Simulation summary

* Rh_n cluster (n = 4) on silylated α-cristobalite SiO2(101) (OSiMe3 coverage 2.4 nm⁻², OH coverage 2.4 nm⁻²), lowest-energy structure found, unreacted with the surface: HSE06+D3(BJ)//r2SCAN+rVV10 (remark: the same calculation in r2SCAN+rVV10 missed its lab check; may include a change of the surface itself; an atom lies within the surface; rests on an intact structure that is metastable against reacting with the surface) energy to split into adsorbed clusters of 2 and 2 atoms 1.79 eV